Compound, Space group, System, Theory, Remark, Theoretical band gap [eV], observed
SSc2Te, "P6_3/mmc, hexagonal", "(11-20)-oriented surface, 9.5 Å film", r2SCAN+SOC, -, 0.00, -
Al5GaIn2S4Te4, "Cm, monoclinic", -, B3LYP, -, 1.12, -
Hg2U, "P6/mmm, hexagonal", "(10-10)-oriented surface, 4.4 Å film", r2SCAN meta-GGA, -, 0.00, -
YRhBi2, P4/nmm, "(100) surface, 9.0 Å film", HSE06 hybrid DFT, -, 0.00, -
V4W, "R-3m, rhombohedral", "(11-20)-oriented surface, 8.5 Å film", r2SCAN meta-GGA, -, 0.00, -
AlMgPt2, "I4/mmm, tetragonal", "(100)-oriented surface, 8.2 Å film", HSE06 hybrid DFT, -, 0.00, -
C4N3Na4P, "Fmm2, orthorhombic", -, r2SCAN meta-GGA, -, 3.57, -
Ba2AuO2I, R-3m, "(11-20) surface, 8.7 Å film", sX-LDA, -, 3.30, -
Cr5MnRh6, Cmmm, "(010) surface, 11.3 Å film", DFT (PBEsol), not the ground state; doubtful, 0.00, -
Co3Fe2, -, "(0001) thin film, about 10 Å thick ({111} on the underlying cubic axes), with Ru for the outermost Fe", HSE06 hybrid DFT, -, 0.00, -
BN (boron nitride), "Fmm2, orthorhombic", -, M06-SX, -, 5.02, "BN (phase not stated): band gap = 6.4 eV (300 K, indirect)"
Cu2Mg3Rh, "P-3m1, trigonal", "(10-10)-oriented surface, 7.6 Å film", HSE06 hybrid DFT, -, 0.00, -
In2NZr4, "I4_1/amd, tetragonal", "(101)-oriented surface, 8.7 Å film", HISS, -, 0.00, -
Rh3Ru, -, "(100) thin film, about 8 Å thick, with Os for the outermost Ru", v2-sregTM, -, 0.00, -
WIr2Ga, -, "(110) film, about 10 Å thick, with Al for the outermost Ga", HSE06 hybrid DFT, -, 0.00, -
Ag2In3, "C2/m, monoclinic", "(100)-oriented surface, 4.5 Å film", DFT (PBEsol), -, 0.00, -
AlCaCu2, "R3m, rhombohedral", "(11-20)-oriented surface, 4.2 Å film", r2SCAN meta-GGA, -, 0.00, -
Ge2MoSi4Ti2, -, "(001) thin film, about 13 Å thick (on the ordered crystal's own axes), with Sn for the outermost Si", HSEsol, -, 0.00, -
AlIrNiY2, "Imm2, orthorhombic", "(100)-oriented surface, 6.2 Å film", HSE06 hybrid DFT, -, 0.00, -
AsBeLi, "P6_3mc, hexagonal", "(11-20)-oriented surface, 9.6 Å film", EV93, -, 0.78, -
AlB4Ga, "Immm, orthorhombic", -, HSE06 hybrid DFT, -, 0.00, -
BaPtAl2, Cmcm, "(001) surface, 7.3 Å film", HSE06 hybrid DFT, -, 0.00, -
AlBaFSi, "P4/nmm, tetragonal", "(100)-oriented surface, 4.2 Å film", GW (G0W0 from r2SCAN), -, 2.09, -
KCoCl3, -, "(10-10) film, about 12 Å thick (on the ordered crystal's own axes), with Na for the outermost K", DFT (PBEsol), -, 0.00, -
Pt3S2Se3Te, -, nanosheet, DFT (PBEsol), -, 0.98, -
Pt8Zr, "I4/mmm, tetragonal", "(110)-oriented surface, 11.9 Å film", vdW-DF3-opt1, -, 0.00, -
Br2Sr2Te, "P-3m1, trigonal", -, HSE12, -, 4.00, -
BiTa5, "P2/m, monoclinic", -, HSE06 hybrid DFT, -, 0.00, -
RuV3, "Cmcm, orthorhombic", "(001)-oriented surface, 8.4 Å film", HSE06 hybrid DFT, -, 0.00, -
Ag2BrCl3, "Pm, monoclinic", "nanosheet, 5 layers", HSE06+D3(BJ), -, 0.00, -
Al4Ba3, "Immm, orthorhombic", "(100)-oriented surface, 11.4 Å film", HSE06 hybrid DFT, -, 0.00, -
AgInSr3, -, "(001) thin film, about 11 Å thick ({110} on the underlying tetragonal axes), with Ga for the outermost In", DFT (PBEsol), -, 0.00, -